First-principles data

Mg5ZnTe2SSe3 (space group No. 1); PBE0 (remark: doubtful: it includes the strain energy of another functional's geometry); energy of mixing from Mg5ZnS3Se3 and Mg5ZnTe3Se3 in the R3 structure: 0.630 meV/atom
Mg5ZnTeS2Se3 (space group No. 1); AM05; energy of mixing from Mg5ZnS3Se3 and Mg5ZnTe3Se3 in the R3 structure: 1.232 meV/atom